Relaxed structures from a DFT study of NO adsorbed on Mo(110) precovered with 1.8 CH2CHCHCH2 per nm²

They can include metastable forms and reference structures, such as a clean host or a free molecule. Learned potentials proposed many of the starting structures, and made any amorphous part.

A slab (C8H12Mo64NO), relaxed in rev-vdW-DF2 with the first 32 atoms held:
86
Lattice="10.9074 0 0 -3.6358 10.2836 0 0 0 22.5" pbc="T T F"
Mo 0 0 6
Mo 2.727 0 6
Mo 5.454 0 6
Mo 8.181 0 6
Mo -0.909 2.571 6
Mo 1.818 2.571 6
Mo 4.545 2.571 6
Mo 7.272 2.571 6
Mo -1.818 5.142 6
Mo 0.909 5.142 6
Mo 3.636 5.142 6
Mo 6.363 5.142 6
Mo -2.727 7.713 6
Mo 0 7.713 6
Mo 2.727 7.713 6
Mo 5.454 7.713 6
Mo 0.909 1.285 8.226
Mo 3.636 1.285 8.226
Mo 6.363 1.285 8.226
Mo 9.089 1.285 8.226
Mo 0 3.856 8.226
Mo 2.727 3.856 8.226
Mo 5.454 3.856 8.226
Mo 8.181 3.856 8.226
Mo -0.909 6.427 8.226
Mo 1.818 6.427 8.226
Mo 4.545 6.427 8.226
Mo 7.272 6.427 8.226
Mo -1.818 8.998 8.226
Mo 0.909 8.998 8.226
Mo 3.636 8.998 8.226
Mo 6.363 8.998 8.226
Mo 0.904 5.141 10.441
Mo -1.81 5.19 10.425
Mo 1.821 10.277 10.44
Mo 8.184 0.008 10.472
Mo 10.895 0.018 10.461
Mo 1.83 2.566 10.47
Mo 4.576 2.589 10.461
Mo 7.279 2.564 10.453
Mo 9.992 2.575 10.485
Mo 3.633 5.143 10.464
Mo 6.37 5.126 10.48
Mo 0.012 7.711 10.46
Mo 2.72 7.713 10.48
Mo 5.452 7.726 10.466
Mo 8.155 7.714 10.456
Mo -0.909 10.265 10.461
Mo 6.413 1.193 12.637
Mo 3.598 1.278 12.644
Mo 2.664 3.841 12.604
Mo 5.457 3.797 12.636
Mo 0.033 3.859 12.605
Mo 8.245 3.941 12.612
Mo -0.875 6.409 12.57
Mo 1.792 6.453 12.635
Mo -1.838 8.987 12.554
Mo 3.541 8.98 12.635
Mo 6.319 8.991 12.649
Mo 9.119 1.225 12.719
Mo 0.862 1.306 12.659
Mo 4.561 6.331 12.669
Mo 7.276 6.483 12.686
Mo 0.798 9.053 12.765
N 7.785 2.452 13.859
O 6.38 2.463 14.267
C 3.428 7.264 14.434
C 3.284 2.554 14.544
C 2.678 1.214 14.585
C 6.643 7.606 14.635
C -0.553 8.996 14.601
C 3.592 0.073 14.743
H 3.593 8.34 14.742
H -1.681 8.949 14.674
H 2.532 3.359 14.763
H 2.392 6.967 14.759
H 6.084 8.575 14.776
H 1.604 1.103 14.886
C 4.412 6.289 14.906
C 5.828 6.422 14.869
H 4.207 2.7 15.123
H 7.566 7.635 15.229
H 6.361 5.556 15.281
H -0.146 8.22 15.259
H 4.487 0.24 15.355
H 4.025 5.371 15.353

A slab (C8H12Mo64NO), relaxed in rev-vdW-DF2 with the first 32 atoms held:
86
Lattice="10.9074 0 0 -3.6358 10.2836 0 0 0 22.5" pbc="T T F"
Mo 0 0 6
Mo 2.727 0 6
Mo 5.454 0 6
Mo 8.181 0 6
Mo -0.909 2.571 6
Mo 1.818 2.571 6
Mo 4.545 2.571 6
Mo 7.272 2.571 6
Mo -1.818 5.142 6
Mo 0.909 5.142 6
Mo 3.636 5.142 6
Mo 6.363 5.142 6
Mo -2.727 7.713 6
Mo 0 7.713 6
Mo 2.727 7.713 6
Mo 5.454 7.713 6
Mo 0.909 1.285 8.226
Mo 3.636 1.285 8.226
Mo 6.363 1.285 8.226
Mo 9.089 1.285 8.226
Mo 0 3.856 8.226
Mo 2.727 3.856 8.226
Mo 5.454 3.856 8.226
Mo 8.181 3.856 8.226
Mo -0.909 6.427 8.226
Mo 1.818 6.427 8.226
Mo 4.545 6.427 8.226
Mo 7.272 6.427 8.226
Mo -1.818 8.998 8.226
Mo 0.909 8.998 8.226
Mo 3.636 8.998 8.226
Mo 6.363 8.998 8.226
Mo 0.018 0.038 10.417
Mo 7.257 2.57 10.424
Mo 3.629 5.127 10.449
Mo 0.013 7.721 10.434
Mo -0.921 10.266 10.434
Mo 1.809 2.586 10.48
Mo 4.559 2.567 10.452
Mo 9.983 2.576 10.451
Mo -1.808 5.162 10.477
Mo 0.916 5.161 10.468
Mo 6.367 5.174 10.462
Mo -2.721 7.726 10.502
Mo 2.732 7.715 10.481
Mo 5.46 7.707 10.486
Mo 1.819 10.275 10.459
Mo 4.535 10.278 10.496
Mo 3.566 1.286 12.539
Mo 0.923 1.296 12.616
Mo 9.107 1.335 12.622
Mo 5.387 3.8 12.601
Mo 8.058 3.876 12.563
Mo 1.839 6.403 12.597
Mo -1.832 9.024 12.595
Mo 0.942 8.983 12.632
Mo 6.444 9.061 12.629
Mo 6.368 1.227 12.742
Mo -0.02 3.828 12.714
Mo 2.745 3.933 12.696
Mo -0.977 6.422 12.669
Mo 4.508 6.463 12.656
Mo 3.612 9.005 12.725
Mo 7.298 6.428 12.798
N 5.216 8.133 13.889
O 5.675 6.805 14.332
C 4.755 1.925 14.43
C -0.367 2.255 14.438
H 3.797 1.269 14.51
H 8.397 3.753 14.528
C -1.562 4.419 14.453
C 2.3 10.027 14.531
H 9.537 1.73 14.645
C 4.428 3.367 14.582
C -1.882 5.854 14.664
H 1.28 9.531 14.679
C 5.904 1.18 14.885
H 3.346 3.506 14.86
C -0.401 3.671 14.864
H 0.418 1.663 14.957
H 7.993 5.996 15.048
H 3.04 9.459 15.121
H 5.024 3.97 15.288
H -1.205 6.433 15.315
H 6.616 1.592 15.605
H 0.321 4.064 15.584

A slab (C8H12Mo64NO), relaxed in rev-vdW-DF2 with the first 32 atoms held:
86
Lattice="10.9074 0 0 -3.6358 10.2836 0 0 0 22.5" pbc="T T F"
Mo 0 0 6
Mo 2.727 0 6
Mo 5.454 0 6
Mo 8.181 0 6
Mo -0.909 2.571 6
Mo 1.818 2.571 6
Mo 4.545 2.571 6
Mo 7.272 2.571 6
Mo -1.818 5.142 6
Mo 0.909 5.142 6
Mo 3.636 5.142 6
Mo 6.363 5.142 6
Mo -2.727 7.713 6
Mo 0 7.713 6
Mo 2.727 7.713 6
Mo 5.454 7.713 6
Mo 0.909 1.285 8.226
Mo 3.636 1.285 8.226
Mo 6.363 1.285 8.226
Mo 9.089 1.285 8.226
Mo 0 3.856 8.226
Mo 2.727 3.856 8.226
Mo 5.454 3.856 8.226
Mo 8.181 3.856 8.226
Mo -0.909 6.427 8.226
Mo 1.818 6.427 8.226
Mo 4.545 6.427 8.226
Mo 7.272 6.427 8.226
Mo -1.818 8.998 8.226
Mo 0.909 8.998 8.226
Mo 3.636 8.998 8.226
Mo 6.363 8.998 8.226
Mo 5.448 0.006 10.441
Mo 4.493 2.553 10.437
Mo -2.716 7.71 10.444
Mo 2.745 7.73 10.428
Mo 0.02 0.001 10.458
Mo 1.817 2.591 10.452
Mo 7.265 2.573 10.488
Mo 9.977 2.569 10.465
Mo 0.919 5.127 10.473
Mo 6.37 5.137 10.456
Mo 9.083 5.139 10.474
Mo 3.645 5.151 10.495
Mo 0.002 7.719 10.496
Mo 5.458 7.673 10.452
Mo -0.908 10.27 10.456
Mo 4.56 10.275 10.471
Mo 0.931 1.275 12.544
Mo 3.667 1.27 12.565
Mo 6.375 1.258 12.597
Mo -0.032 3.842 12.617
Mo 5.392 3.786 12.621
Mo 4.602 6.436 12.645
Mo 7.352 6.39 12.638
Mo -0.927 6.454 12.648
Mo 0.881 9.01 12.629
Mo 3.647 9.04 12.578
Mo 6.37 9.028 12.639
Mo 9.049 1.303 12.659
Mo 8.232 3.823 12.723
Mo 1.859 6.454 12.677
Mo 2.67 3.88 12.753
Mo -1.857 9.026 12.762
N 6.646 4.7 13.872
O 6.185 6.011 14.299
C 5.058 8.89 14.544
C 1.354 0.046 14.588
C 1.322 3.865 14.604
C 0.873 6.355 14.591
C 1.453 7.706 14.575
C 6.131 9.896 14.588
H 1.023 1.124 14.662
H 0.199 3.763 14.73
C 7.508 9.402 14.735
C 1.799 5.234 14.767
H 0.687 8.504 14.769
H 4.063 9.351 14.76
H 9.525 0.662 14.894
H -0.208 6.215 14.857
H 5.214 7.967 15.119
H 1.788 3.102 15.241
H 2.343 7.869 15.195
H -1.415 10.206 15.247
H 7.647 8.5 15.342
H 2.68 5.406 15.395

A slab (C8H12Mo64NO), relaxed in rev-vdW-DF2 with the first 32 atoms held:
86
Lattice="10.9074 0 0 -3.6358 10.2836 0 0 0 22.5" pbc="T T F"
Mo 0 0 6
Mo 2.727 0 6
Mo 5.454 0 6
Mo 8.181 0 6
Mo -0.909 2.571 6
Mo 1.818 2.571 6
Mo 4.545 2.571 6
Mo 7.272 2.571 6
Mo -1.818 5.142 6
Mo 0.909 5.142 6
Mo 3.636 5.142 6
Mo 6.363 5.142 6
Mo -2.727 7.713 6
Mo 0 7.713 6
Mo 2.727 7.713 6
Mo 5.454 7.713 6
Mo 0.909 1.285 8.226
Mo 3.636 1.285 8.226
Mo 6.363 1.285 8.226
Mo 9.089 1.285 8.226
Mo 0 3.856 8.226
Mo 2.727 3.856 8.226
Mo 5.454 3.856 8.226
Mo 8.181 3.856 8.226
Mo -0.909 6.427 8.226
Mo 1.818 6.427 8.226
Mo 4.545 6.427 8.226
Mo 7.272 6.427 8.226
Mo -1.818 8.998 8.226
Mo 0.909 8.998 8.226
Mo 3.636 8.998 8.226
Mo 6.363 8.998 8.226
Mo -0.002 0.023 10.45
Mo 1.821 2.604 10.442
Mo 4.497 2.552 10.433
Mo 9.991 2.575 10.447
Mo -2.695 7.713 10.44
Mo 2.747 7.72 10.427
Mo 4.544 10.275 10.448
Mo 5.456 0.008 10.472
Mo 7.266 2.569 10.505
Mo 0.92 5.13 10.478
Mo 6.37 5.139 10.457
Mo 9.083 5.138 10.479
Mo 3.648 5.153 10.498
Mo 0.016 7.712 10.496
Mo 5.466 7.673 10.452
Mo -0.919 10.281 10.466
Mo 6.421 8.964 12.504
Mo 0.905 1.201 12.605
Mo 3.643 1.272 12.59
Mo 6.332 1.291 12.62
Mo -0.044 3.806 12.59
Mo 5.393 3.798 12.633
Mo 0.86 9.018 12.645
Mo 3.699 8.989 12.593
Mo 9.035 1.274 12.719
Mo 2.667 3.861 12.746
Mo 8.213 3.858 12.704
Mo 7.332 6.416 12.662
Mo -0.925 6.469 12.654
Mo 1.86 6.459 12.686
Mo 4.59 6.472 12.674
Mo -1.776 9.007 12.706
N 6.622 4.705 13.902
O 6.136 6.043 14.3
C 7.72 0.374 14.431
C 6.525 10.271 14.414
H 6.201 9.154 14.468
C 0.724 0.131 14.587
C 1.284 3.837 14.581
C 0.84 6.333 14.581
C 1.42 7.684 14.585
H 3.957 9.533 14.619
H 0.157 3.736 14.695
C 1.756 5.205 14.764
H -0.249 6.194 14.826
H 0.657 8.485 14.783
C 9.07 0.824 14.857
H -2.447 9.435 14.883
H 6.896 0.897 14.962
H 1.742 3.066 15.214
H 2.317 7.838 15.199
H 1.083 0.882 15.312
H 2.631 5.37 15.403
H 9.195 1.612 15.603

A slab (C8H12Mo64NO), relaxed in rev-vdW-DF2 with the first 32 atoms held:
86
Lattice="10.9074 0 0 -3.6358 10.2836 0 0 0 22.5" pbc="T T F"
Mo 0 0 6
Mo 2.727 0 6
Mo 5.454 0 6
Mo 8.181 0 6
Mo -0.909 2.571 6
Mo 1.818 2.571 6
Mo 4.545 2.571 6
Mo 7.272 2.571 6
Mo -1.818 5.142 6
Mo 0.909 5.142 6
Mo 3.636 5.142 6
Mo 6.363 5.142 6
Mo -2.727 7.713 6
Mo 0 7.713 6
Mo 2.727 7.713 6
Mo 5.454 7.713 6
Mo 0.909 1.285 8.226
Mo 3.636 1.285 8.226
Mo 6.363 1.285 8.226
Mo 9.089 1.285 8.226
Mo 0 3.856 8.226
Mo 2.727 3.856 8.226
Mo 5.454 3.856 8.226
Mo 8.181 3.856 8.226
Mo -0.909 6.427 8.226
Mo 1.818 6.427 8.226
Mo 4.545 6.427 8.226
Mo 7.272 6.427 8.226
Mo -1.818 8.998 8.226
Mo 0.909 8.998 8.226
Mo 3.636 8.998 8.226
Mo 6.363 8.998 8.226
Mo 5.497 0 10.439
Mo 1.806 2.572 10.441
Mo 4.519 2.561 10.412
Mo 0 0.005 10.485
Mo 8.192 0.002 10.478
Mo -0.906 2.592 10.463
Mo 7.266 2.565 10.494
Mo 0.922 5.14 10.455
Mo 3.627 5.143 10.492
Mo 6.383 5.14 10.458
Mo 9.077 5.127 10.453
Mo -2.722 7.727 10.452
Mo 0.015 7.69 10.457
Mo 2.741 7.709 10.452
Mo 5.442 7.719 10.477
Mo -0.889 10.274 10.473
Mo -0.874 6.402 12.547
Mo 0.892 1.276 12.618
Mo 3.598 1.273 12.568
Mo 6.314 1.29 12.595
Mo 0.019 3.796 12.581
Mo 2.705 3.873 12.626
Mo 4.537 6.427 12.642
Mo 7.288 6.445 12.612
Mo -1.802 9.007 12.648
Mo 0.931 8.998 12.638
Mo 6.468 8.951 12.628
Mo 9.114 1.247 12.706
Mo 5.434 3.848 12.672
Mo 8.16 3.916 12.73
Mo 3.721 8.978 12.743
Mo 1.781 6.434 12.755
N 7.693 0.499 13.916
C 0.611 10.282 14.533
C 4.13 3.764 14.579
C 5.217 4.752 14.618
C 7.711 5.158 14.597
C 0.418 6.441 14.593
C 0.014 8.937 14.585
H 3.482 0.787 14.748
H 7.426 6.249 14.728
H -0.708 6.397 14.675
C 0.926 7.801 14.741
O 3.88 9.609 14.659
H 3.126 4.221 14.782
C 6.583 4.247 14.764
H 4.997 5.815 14.89
H -1.062 8.824 14.877
H 5.173 0.155 15.102
H 4.27 2.856 15.177
H 8.589 4.98 15.231
H 0.827 5.665 15.251
H 1.831 7.97 15.335
H 6.726 3.345 15.37

A slab (C8H12Mo64), relaxed in rev-vdW-DF2 with the first 32 atoms held:
84
Lattice="10.9074 0 0 -3.6358 10.2836 0 0 0 22.5" pbc="T T F"
Mo 0 0 6
Mo 2.727 0 6
Mo 5.454 0 6
Mo 8.181 0 6
Mo -0.909 2.571 6
Mo 1.818 2.571 6
Mo 4.545 2.571 6
Mo 7.272 2.571 6
Mo -1.818 5.142 6
Mo 0.909 5.142 6
Mo 3.636 5.142 6
Mo 6.363 5.142 6
Mo -2.727 7.713 6
Mo 0 7.713 6
Mo 2.727 7.713 6
Mo 5.454 7.713 6
Mo 0.909 1.285 8.226
Mo 3.636 1.285 8.226
Mo 6.363 1.285 8.226
Mo 9.089 1.285 8.226
Mo 0 3.856 8.226
Mo 2.727 3.856 8.226
Mo 5.454 3.856 8.226
Mo 8.181 3.856 8.226
Mo -0.909 6.427 8.226
Mo 1.818 6.427 8.226
Mo 4.545 6.427 8.226
Mo 7.272 6.427 8.226
Mo -1.818 8.998 8.226
Mo 0.909 8.998 8.226
Mo 3.636 8.998 8.226
Mo 6.363 8.998 8.226
Mo 7.253 2.57 10.423
Mo 6.389 5.165 10.437
Mo 0.012 7.722 10.431
Mo -0.93 10.269 10.442
Mo 8.157 0.002 10.477
Mo 10.896 0.01 10.466
Mo 1.8 2.581 10.478
Mo 4.552 2.577 10.455
Mo 9.982 2.57 10.453
Mo 3.642 5.138 10.481
Mo -1.796 5.152 10.466
Mo 0.924 5.161 10.468
Mo -2.715 7.716 10.487
Mo 2.727 7.719 10.476
Mo 5.463 7.709 10.481
Mo 1.805 10.278 10.452
Mo 3.546 1.303 12.55
Mo 8.073 3.853 12.537
Mo 0.911 1.301 12.633
Mo 9.11 1.305 12.64
Mo 5.398 3.85 12.64
Mo -0.938 6.424 12.649
Mo 1.822 6.425 12.608
Mo 4.554 6.467 12.611
Mo -1.842 9.033 12.596
Mo 0.923 8.994 12.626
Mo 3.675 9.005 12.634
Mo 6.399 9.006 12.621
Mo 6.336 1.259 12.696
Mo -0.019 3.835 12.721
Mo 2.746 3.933 12.707
Mo 7.278 6.475 12.7
C 4.785 1.884 14.427
C 9.306 4.45 14.42
C 2.348 9.995 14.422
H 3.834 1.221 14.518
C -0.387 2.289 14.456
H 8.356 3.778 14.499
C 4.46 3.326 14.616
C -1.935 5.891 14.594
H 1.352 9.464 14.639
H 9.522 1.753 14.657
C 5.95 1.133 14.841
H 3.383 3.462 14.899
C -0.441 3.714 14.862
H 7.888 6.023 14.861
H 3.148 9.414 14.933
H 0.399 1.715 14.991
H 5.059 3.899 15.343
H -1.354 6.466 15.334
H 6.672 1.526 15.562
H 0.266 4.119 15.59
